DFT results

V₂AlCoO₈ (P2) was studied in DFT-r2SCAN, where its density equals 4.84 g/cm3, its energy relative to competing phases equals 58 meV per atom and its cohesion energy equals 5.74 eV atom⁻¹.

Within DFT-PBEsol, V₄ScC₅ (R-3m) is found to have a V/N of 9.3 Å³/atom.